DFT results

Crystal & System & Method & Remark & ⁹¹Zr Fermi contact term A_iso [MHz] \\
\hline
m-ZrO₂ & complex of a nitrogen atom occupying an oxygen lattice site and a lanthanum atom occupying a zirconium lattice site, charge -1, spin 1/2, on the O site with 4 Zr at a mean 2.21 Å, about C1 symmetry, nucleus: Zr with 6 O at 2.05 to 2.36 Å and 1 N at 2.19 Å, 2.19 Å from the atom with the most spin & DD-PBE0 on HSE06 geometries & this charge is never the stable one; the isotropic part is numerically unsure by about 3 MHz; the isotropic part lacks core polarization & 10.9 \\